Q: What does r2SCAN give for Ga4Sc5 (C2/m)?
A: The reflectance (λ = 450 nm) is 41 %, the reflectance (λ = 550 nm) is 45 %, the reflectance (λ = 633 nm) is 51 % and the reflectance (λ = 650 nm) is 54 %.

Task: estimate the r2SCAN result for Al4Ba2IrPd (Amm2).
Answer: reflectance (λ = 450 nm) 36 %, reflectance (λ = 550 nm) 44 %, reflectance (λ = 633 nm) 52 % and reflectance (λ = 650 nm) 53 %

Task: estimate the r2SCAN result for CuS8Ti4 (R-3m).
Answer: reflectance (λ = 450 nm) 31 %, reflectance (λ = 550 nm) 38 %, reflectance (λ = 633 nm) 38 % and reflectance (λ = 650 nm) 39 %

Task: estimate the r2SCAN+rVV10 result for Ba2LaS4Y (P2/m).
Answer: reflectance (λ = 450 nm) 6 %, reflectance (λ = 550 nm) 6 %, reflectance (λ = 633 nm) 12 % and reflectance (λ = 650 nm) 17 %

Task: estimate the r2SCAN result for Ag2Ga4La3 (C2/m).
Answer: reflectance (λ = 450 nm) 53 %, reflectance (λ = 550 nm) 55 %, reflectance (λ = 633 nm) 59 % and reflectance (λ = 650 nm) 59 %

Task: estimate the r2SCAN result for MgZn2Zr6 (C2/m).
Answer: reflectance (λ = 450 nm) 56 %, reflectance (λ = 550 nm) 57 %, reflectance (λ = 633 nm) 57 % and reflectance (λ = 650 nm) 56 %

Task: estimate the r2SCAN result for La3Mg2Ag (Cmmm).
Answer: reflectance (λ = 450 nm) 54 %, reflectance (λ = 550 nm) 56 %, reflectance (λ = 633 nm) 60 % and reflectance (λ = 650 nm) 62 %

Q: What does r2SCAN give for Ca2RuSi2 (C2/m)?
A: The reflectance (λ = 450 nm) is 46 %, the reflectance (λ = 550 nm) is 43 %, the reflectance (λ = 633 nm) is 43 % and the reflectance (λ = 650 nm) is 44 %.